Calculated properties

At the GGA-PBEsol level, the (010) surface of Zr6C2O in Pnnm (8.5 Å film) shows an electron work function of 3.06 eV.
At the r²SCAN level, the (001) face of Pt<sub>2</sub>GeSn in Pmmn, no. 59 (13.7 Å film) (remark: doubtful) shows an electron work function of 4.55 eV.
According to GGA-PBEsol, the (010) face of LuNi in Pnma, no. 62 (4.0 Å film) has an electron work function of 3.46 eV.
According to DFT-LDA, a sheet of Nb2MoTe6 in C2/m (1 layer) (remark: doubtful) has an electron work function of 5.00 eV.
According to r²SCAN, the (010) surface of PdAuBi4 in P21/c (13.6 Å film) has an electron work function of 4.11 eV.
At the WC level, the (0001) surface of ScPd2In2 in P-3m1 (5.5 Å film) shows an electron work function of 4.32 eV.
According to rMS-RPBEl, the (010) face of Zr<sub>5</sub>FePt<sub>2</sub> in Pbam, no. 55 (10.3 Å film) has an electron work function of 3.33 eV.
At the r²SCAN level, the (11-20) face of Sc<sub>2</sub>SbSe in P-6m2, no. 187 (5.9 Å film) shows an electron work function of 3.91 eV.
At the HSE level, the (001) face of HfZr<sub>2</sub>Ti<sub>2</sub>N<sub>5</sub> in Immm, no. 71 (15.6 Å film) shows an electron work function of 3.24 eV.
At the HSE level, the (110) face of CoNi<sub>2</sub>Sn<sub>4</sub> in C2/m, no. 12 (7.6 Å film) shows an electron work function of 4.52 eV.
According to r2SCAN+rVV10, the (001) face of ScTi<sub>3</sub> in Cmcm, no. 63 (9.3 Å film) has an electron work function of 4.16 eV.
At the MS0 level, the (110) surface of TaAu4 in I4/mmm (8.2 Å film) shows an electron work function of 4.85 eV.
At the GGA-PBEsol level, the (11-20) face of CsYbS<sub>2</sub> in R-3m, no. 166 (7.9 Å film) (remark: doubtful: a missing or small moment may come from starting with too little spin, or none) shows an electron work function of 4.14 eV.
According to r²SCAN, the (110) surface of BaSr3Cu2 in C2/m (8.3 Å film) has an electron work function of 2.52 eV.
According to r2SCAN+SOC, the (100) face of BaAuSn<sub>3</sub> in I4mm, no. 107 (5.0 Å film) has an electron work function of 4.01 eV.
At the SCAN+rVV10 level, the (001) face of PdNi<sub>2</sub>P in Cmcm, no. 63 (13.0 Å film) shows an electron work function of 4.23 eV.
According to HSE, the (010) surface of Co3PdNi6 in P21/m (5.2 Å film) has an electron work function of 4.53 eV.
According to r²SCAN, the (010) face of La<sub>5</sub>NiTe<sub>2</sub> in Pbam, no. 55 (18.8 Å film) has an electron work function of 2.77 eV.
According to HSE, the (010) surface of Ta3W2C5 in Immm (8.8 Å film) (remark: doubtful) has an electron work function of 3.82 eV.
According to HSE, the (110) face of Nb<sub>5</sub>Ru in P4/mmm, no. 123 (6.8 Å film) has an electron work function of 4.53 eV.
According to GGA-PBEsol, a (100)-oriented slab of HfCuSi<sub>2</sub> (about 7 Å thick) has an electron work function of 4.45 eV.
According to GGA-PBEsol, a (10-10)-oriented slab of Zr<sub>3</sub>Mn<sub>3</sub>Ge<sub>2</sub>Si (about 11 Å thick (on the ordered crystal's own axes), with Sn for the outermost Ge) has an electron work function of 3.93 eV.
According to r2SCAN+SOC, the (001) surface of HfNbSn in I4/mmm (15.2 Å film) has an electron work function of 3.75 eV.
At the r2SCAN+rVV10 level, the (100) surface of LaFeCN in P4/nmm (9.0 Å film) shows an electron work function of 3.06 eV.
According to GGA-PBEsol, the (001) face of Y<sub>2</sub>PtSi in P2<sub>1</sub>/m, no. 11 (7.3 Å film) (remark: doubtful) has an electron work function of 2.56 eV.
According to GGA-PBEsol, the (100) face of Au<sub>3</sub>Cu in Pmmn, no. 59 (11.6 Å film) has an electron work function of 5.22 eV.
According to GGA-PBEsol, the (100) face of Pt<sub>2</sub>CuIn in I4/mmm, no. 139 (4.0 Å film) has an electron work function of 4.90 eV.
At the optB88-vdW level, the (110) surface of RuIr4 in I4/m (8.5 Å film) shows an electron work function of 5.26 eV.
According to DFT-LDA, the (10-10) face of MgLaCu in P-62m, no. 189 (13.2 Å film) has an electron work function of 3.07 eV.
According to r²SCAN, the (100) face of SrAgCu in I-4m2, no. 119 (6.4 Å film) has an electron work function of 3.35 eV.
At the GGA-PBEsol level, the (100) face of BaAg<sub>2</sub>GaSn in P4/nmm, no. 129 (11.8 Å film) shows an electron work function of 3.60 eV.
At the DFT-LDA level, a (110) film of CoPtCuAl5 (about 8 Å thick, with In for the outermost Al) shows an electron work function of 4.51 eV.